With r2SCAN ΔSCF on r2SCAN+rVV10 geometries, we obtain for a surface Ge atom (bonded to H and 2 Ge, and to C of the adsorbate; 1.5 Å below the adsorbate-free surface's top heavy atom) beside reacted C2H4 (inserted into a surface Ge-Ge bond) on (2×1)-reconstructed Ge(100) surface with one Ge–OH and one Ge–H per dimer, all Ge–OH on the same side of the row (adsorbed at an areal density of 0.78/nm²) (remark: a 3p hole stands in for the 3d one; other products may be lower) a Ge 3d5/2 core-level binding energy (CLBE, from the surface's pre-adsorption vacuum level, aligned to one measured peak) of 34.09 eV, a Ge 3d5/2 relative binding energy (substrate line set to zero) of 0.25 eV, a Ge 3d5/2 XPS shift due to initial-state effects, measured from the substrate's own peak of -0.13 eV and a final-state (screening) contribution to the Ge 3d5/2 binding energy shift from the substrate line of 0.38 eV.